With rev-vdW-DF2//r2SCAN+rVV10, we obtain for the removal of one surface atom as GeH3(g) on Ge(110):H with one H on every top-layer Ge atom, after uptake of 2.2 HCl per nm² (cell area 1.36 nm²) (remark: not checked against measurements; a rebuilt layer, which a real surface needn't reach; an upper bound) a removal energy (at the easiest site found, with any ligands taken from the surface) of 2.88 eV.